Simulation summary

1. TaBrCl [P3m1, No. 156]: HSE06+D3(BJ) (remark: doubtful: the cells may be in different spin or electronic states, so their differences needn't come from the stated change) lowest optical phonon at the zone centre (negative if imaginary) 143.6 cm⁻¹
2. TaBa3N3 [Cmcm, No. 63]: GGA-PBEsol lowest optical phonon at the zone centre (negative if imaginary) -60.10 cm⁻¹